{"compound": "Ag2Te2O7", "space_group": "Imma", "system": "vanadium substitutional on Te (site 2 of 2), 1 in 8", "method": "PBEsol", "D(E) averaged from about 0.4 eV below to about 0.4 eV above E_F [states/eV per atom]": 0.348}
{"compound": "WYO4", "space_group": "C2/c", "system": "neutral vacant W site (VW), 24-atom cell", "method": "r²SCAN", "D(E) averaged from about 0.4 eV below to about 0.4 eV above E_F [states/eV per atom]": 0.411}